crystal, case, theory, remark, "binding energy (positive if bound) relative to interstitial F 5.1 Å into the amorphous Al2O3, Fermi level at the VBM of amorphous Al2O3 [eV]", "binding energy of F relative to interstitial F at 5.1 Å into the amorphous Al2O3, positive for bound, E_F at the a-Al2O3 midgap [eV]"
defect complex of an oxygen vacancy and an added fluorine atom near the a-Al2O3/a-SiO2 heterointerface, 1.2 Å into the amorphous Al2O3 from interface 1, HSE06 hybrid DFT, one site in one model; a nearby site is lower; a lower state of another sort isn't counted; includes a wider rearrangement of the stack; a lower structure may be missing; not checked against measurements, -0.26, 1.87